ωB97M-V//ωB97X-D3(BJ) run on formation of the LaCl2(OH2)⁺/Cl⁻ ion pair in electron collisions with free LaCl3(OH2) molecules (remark: not checked against measurements) finished: thermochemical threshold E_th(0 K) = 7.22 eV
r²SCAN-D4//ωB97X-D3(BJ) run on gas-phase dissociative ionization e⁻ + Hnacnac → CH3NHCCHC(CH3)NCH3⁺ + CH3 + 2 e⁻, parent molecule: N,N'-dimethyl-2,4-pentanediimine (enamine) finished: thermochemical threshold E_th(0 K) = 10.00 eV
CCSD(T)//ωB97X-D3(BJ) run on the gas-phase dissociative ionization e⁻ + OsO3 → OsO2⁺ + O + 2 e⁻ (remark: not checked against measurements; some of this molecule's thresholds have a large triples correction) finished: thermochemical threshold E_th(0 K) = 16.06 eV
r²SCAN-D4//ωB97X-D3(BJ) run on gas-phase DEA reaction BClBr + e⁻ → BCl + Br⁻ (remark: not checked against measurements) finished: thermochemical threshold E_th(0 K) = -0.17 eV